First-principles data

When SrCu2GaF8 [P-1] is calculated with DFT (r2SCAN), the total magnetic moment per atom is 0.08 μB per atom.

When Ba6MgGa2 [Immm, #71] is calculated with DFT (r2SCAN), the total magnetic moment per atom is 0.00 μB per atom.